formula, space group, case, theory, remark, result
C1 Cr3 N1, "Cmcm, #63", "(1 1 0)-oriented surface, thickness t = 5.3 Å", v2-sregTM, -, DOS near EF (about ±0.2 eV) 0.904 states/eV per atom
Ir1 La1 O6 Sb1, "P312, #149", -, LDA, -, DOS near EF (about ±0.4 eV) 0.525 states/eV per atom; spin polarization near EF -31.57 %; maximum spin magnetic moment on a single atom 0.635 Bohr magnetons
AgNO3, P21212, "Pb substituting for Ag, 1 in 8", HSE06, -, calculated largest gap near EF 3.305 eV; calculated energy gap between occupied and unoccupied states 0.000 eV
magnesium cadmium sulfide (Mg3CdS4), "P-43m, #215", "Tl_Cd, on 1 of 8 sublattice sites", PBEsol+D3, doubtful: it includes the strain energy of another functional's geometry, substitution energy 1.38 eV
cesium calcium selenide (Cs2CaSe2), "Ibam, #72", -, GW (G0W0 from r²SCAN), -, calculated minimum direct band gap 4.073 eV
Al2 As4 B1 In1, "R3m, #160", "V_B⁰, relative to the pure elements, supercell of 32 atoms", r²SCAN, -, defect formation energy -0.46 eV
ZnCdMnNbO6, P1, -, PBEsol, -, atomic volume 11.2 Å³/atom
silver titanium telluride (Ag4TiTe4), "I-42m, #121", -, HSE06, -, atomic volume 29.8 Å³/atom
zirconium diselenide, "P6_3/mmc, #194", "P_Se (site 2 of 2), on 1 of 24 sublattice sites", MACE-MPA-0+D3(BJ) (machine-learned potential), -, substitution energy 1.66 eV
calcium ruthenium germanide (Ca3Ru4Ge4), "I-43m, #217", "V_Ru⁰, relative to the pure elements, supercell of 44 atoms", LDA, doubtful: it includes the strain energy of another functional's geometry, defect formation energy 1.09 eV
hafnium tungsten titanium carbide (Hf2WTiC4), "R3m, #160", "(11-20)-oriented surface, thickness t = 6.3 Å", r²SCAN+SOC, -, work function φ 3.54 eV
Hf2Pt3Pd3 intermetallic, "P6_3/mmc, #194", "V_Hf⁰ (site 1 of 2), relative to the pure elements, supercell of 32 atoms", PET-MAD-S 1.6 (machine-learned potential), -, defect formation energy 5.45 eV